Simulation summary

[AMSET without the carriers' screening of phonons (r2SCAN's bands fitted to HSE06's, with spin-orbit coupling)] aluminum monoselenide (#194): μn at 600 K from AMSET = 42 cm²/Vs, maximum n-type power factor at 600 K (AMSET) = 19.6 μW/(cm K²), AMSET thermopower at n = 10¹⁹ cm⁻³ and T = 600 K = -402 μV K⁻¹, maximum figure of merit zT under electron doping at 600 K using an assumed lattice thermal conductivity = 0.77, μe (AMSET, 600 K, second-best axis) = 43 cm²/Vs, 1/τ_POP (electrons, pure crystal, 600 K) = 77.7 per ps